Calculations on the (51-1) surface of monoclinic Se6Sn5 (C2/m) with r²SCAN+rVV10 yield a workfunction of 4.8 eV. With r²SCAN, we obtain for the (112) surface of Li3RhAl4 (I4/mmm) a workfunction of 3.3 eV. Calculations on the (10-11) surface of hexagonal Co6Ge6Ti (P6/mmm) with r²SCAN yield a workfunction of 4.7 eV. Calculations on the (130) surface of orthorhombic BaIn2Pt (Cmcm) with r²SCAN yield a workfunction of 3.4 eV. With r²SCAN, we obtain for the (111) surface of A15 HgTi3 a workfunction of 3.7 eV. Calculations on the (310) surface of Mn2Al3 (P4132) with r²SCAN yield a workfunction of 4.2 eV. Calculations on the (131) surface of Ce3OsSi (Fmmm) with r²SCAN yield a workfunction of 3.0 eV. Calculations on the (001) surface of layered perovskite O4RuSr2 (I4/mmm) with r²SCAN yield a workfunction of 2.4 eV. With r²SCAN, we obtain for the (110) surface of tetragonal O6RuSr2Ti (P4/mmm) a workfunction of 4.6 eV. Calculations on the (10-11) surface of trigonal SeSi3Te2 (P-3m1) with r²SCAN+rVV10 yield a workfunction of 4.3 eV. With r²SCAN, we obtain for the (011) surface of orthorhombic Pt3Si a workfunction of 5.4 eV. Calculations on the (301) surface of VPt4 (I4/m) with r²SCAN yield a workfunction of 5.0 eV.